{"compound": "trigonal NiCu2 intermetallic", "space_group": "No. 164", "method": "BLYP", "volume [Å³/atom]": 12}
{"compound": "tetragonal cesium potassium sodium telluride (CsKNa2Te2)", "space_group": "No. 119", "method": "MACE-MPA-0 (machine-learned potential)", "formation energy [eV/atom]": -1.0}
{"compound": "orthorhombic Hf3Sc2In3 intermetallic", "space_group": "No. 71", "method": "MACE-MPA-0 (machine-learned potential)", "volume [Å³/atom]": 22}
{"compound": "NaBrF6", "space_group": "R-3m", "method": "PBEsol", "volume [Å³/atom]": 14}